{"compound": "low-density a-InGaZnO₄ model with ρ = 5.24 g·cm⁻³", "system": "In atom (bonded to 5 O; to 6 O without the defect; 3.37 Å from the defect) at an O vacancy with one H 3.9 Å away (charge -1; as H on metal; the missing O was bonded to 2 In and 1 Ga; the metals nearest to the vacant site are In at 1.6 Å, In at 2.0 Å, In at 2.9 Å, In at 3.5 Å and Ga at 3.5 Å)", "method": "r²SCAN", "remark": "not checked against measurements; a learned potential made the glass; metals trap two of the electrons, and in HSE06 such forms are almost never as stable as charge +1; without the cell's charged background, about 0.2 eV higher per unit of positive charge; with the core hole its sign may differ", "initial-state In 1s core-level shift (CLS) from the mean In binding energy in the defect-free film [eV]": -0.01, "initial-state ΔBE(In 1s) vs. the same atom without the defect [eV]": -0.04}
{"compound": "amorphous In-Zn-O with In:Zn = 2:1", "system": "In atom (bonded to 5 O; 2.56 Å from the defect) at interstitial H (charge -1; as a hydroxyl; nearest metals In at 2.4 Å, In at 2.5 Å, In at 2.6 Å, Zn at 2.6 Å and In at 2.9 Å)", "method": "r²SCAN", "remark": "not checked against measurements; a learned potential made the glass; the structure isn't a minimum in HSE06; it may ionize in a larger cell; metals trap two of the electrons, and in HSE06 such forms are almost never as stable as charge +1; includes a lasting rearrangement of the glass; without the cell's charged background, about 0.2 eV higher per unit of positive charge; with the core hole its sign may differ", "initial-state In 1s core-level shift (CLS) from the mean In binding energy in the defect-free film [eV]": 0.07, "initial-state ΔBE(In 1s) vs. the same atom without the defect [eV]": 0.08}
{"compound": "amorphous In-Zn-O with In:Zn = 1:1", "system": "In atom (bonded to 6 O and 1 H; to 6 O without the defect; 2.07 Å from the defect) at an O vacancy holding two H (charge 0; as two H on metals; the missing O was bonded to 2 In and 2 Zn; nearest metals Zn at 2.0 Å, In at 2.1 Å, Zn at 2.5 Å, In at 2.7 Å and In at 3.4 Å)", "method": "r²SCAN", "remark": "not checked against measurements; a learned potential made the glass; the structure isn't a minimum in HSE06; with the core hole its sign may differ", "initial-state In 1s core-level shift (CLS) from the mean In binding energy in the defect-free film [eV]": -0.04, "initial-state ΔBE(In 1s) vs. the same atom without the defect [eV]": -0.02}
{"compound": "amorphous In-Ga oxide (In:Ga = 1:2)", "system": "In atom (bonded to 5 O; 3.51 Å from the defect) at an O vacancy holding one H (charge -1; as H on metal; the missing O was bonded to 2 In and 1 Ga; nearest metals In at 1.9 Å, In at 1.9 Å, Ga at 1.9 Å, In at 3.3 Å and Ga at 3.5 Å)", "method": "r²SCAN", "remark": "not checked against measurements; a learned potential made the glass; metals trap two of the electrons, and in HSE06 such forms are almost never as stable as charge +1; without the cell's charged background, about 0.2 eV higher per unit of positive charge; with the core hole its sign may differ", "initial-state In 1s core-level shift (CLS) from the mean In binding energy in the defect-free film [eV]": 0.20, "initial-state ΔBE(In 1s) vs. the same atom without the defect [eV]": 0.07}
{"compound": "amorphous In-Ga-Zn oxide (In:Ga:Zn = 1:1:2)", "system": "In atom (bonded to 5 O; 2.26 Å from the defect) at an O vacancy (charge +2; the missing O was bonded to 2 In and 2 Zn; nearest metals Zn at 1.8 Å, In at 2.3 Å, In at 2.3 Å, Zn at 2.8 Å and Ga at 3.3 Å)", "method": "r²SCAN", "remark": "not checked against measurements; a learned potential made the glass; without the cell's charged background, about 0.2 eV higher per unit of positive charge; with the core hole its sign may differ", "initial-state In 1s core-level shift (CLS) from the mean In binding energy in the defect-free film [eV]": 0.31, "initial-state ΔBE(In 1s) vs. the same atom without the defect [eV]": -0.02}
{"compound": "In₂O₃ with an amorphous structure", "system": "In atom (bonded to 5 O; 3.99 Å from the defect) at an O vacancy (charge 0; the missing O was bonded to 4 In; nearest metals In at 2.0 Å, In at 2.2 Å, In at 2.5 Å, In at 2.5 Å and In at 3.4 Å)", "method": "r²SCAN", "remark": "not checked against measurements; a learned potential made the glass; it may ionize in a larger cell; with the core hole its sign may differ", "initial-state In 1s core-level shift (CLS) from the mean In binding energy in the defect-free film [eV]": -0.18, "initial-state ΔBE(In 1s) vs. the same atom without the defect [eV]": 0.05}
{"compound": "amorphous In-Ga-O with In:Ga = 2:1", "system": "In atom (bonded to 6 O; 2.54 Å from the defect) at interstitial H (charge -1; as a hydroxyl; nearest metals In at 2.4 Å, In at 2.5 Å, In at 2.5 Å, In at 2.9 Å and Ga at 3.2 Å)", "method": "r²SCAN", "remark": "not checked against measurements; a learned potential made the glass; it may ionize in a larger cell; metals trap two of the electrons, and in HSE06 such forms are almost never as stable as charge +1; includes a lasting rearrangement of the glass; without the cell's charged background, about 0.2 eV higher per unit of positive charge; with the core hole its sign may differ", "initial-state In 1s core-level shift (CLS) from the mean In binding energy in the defect-free film [eV]": 0.07, "initial-state ΔBE(In 1s) vs. the same atom without the defect [eV]": -0.14}
{"compound": "amorphous indium gallium zinc oxide with an atomic ratio of In:Ga:Zn = 2:1:3", "system": "In atom (bonded to 6 O; 3.61 Å from the defect) at an O vacancy (charge 0; the missing O was bonded to 2 In and 1 Zn; nearest metals Zn at 1.3 Å, In at 2.1 Å, In at 2.2 Å, Ga at 2.9 Å and Ga at 3.0 Å)", "method": "r²SCAN", "remark": "not checked against measurements; a learned potential made the glass; with the core hole its sign may differ", "initial-state In 1s core-level shift (CLS) from the mean In binding energy in the defect-free film [eV]": 0.27, "initial-state ΔBE(In 1s) vs. the same atom without the defect [eV]": 0.02}